Simulation summary

## the first transition state in the aqueous cleavage of the Al-O bond of AlF2(H2O)-OAl(OH)2(H2O) (a cluster model of Al2O3) by HF2⁻, 3 further explicit waters, etchant at 1 mol/L, a path on which the metal first binds the new group; at this point: Al-F forms
ωB97M-V/SMD//B3LYP-D4 results
bond order (Wiberg) of the Al–O linkage to the departing fragment: 0.41
partial charge on the central Al from IAO population analysis: 1.55 e
leaving O atom charge (IAO): -0.91 e
Al-F WBO (bond being formed): 0.09

## polar o-phase of ZrO2 (Pca2₁), (111) film at +3% biaxial strain
r2SCAN results
remark: not checked against measurements
average clamped static dielectric constant: 32.4
ε_⊥ (static, normal to the film plane, fixed strain): 32.0
ε_∞ (mean): 5.00
long-axis (a) static dielectric constant, strain-clamped: 22.2
static dielectric constant along b at fixed strain: 35.0
ε_c at fixed strain (static, polar axis): 40.1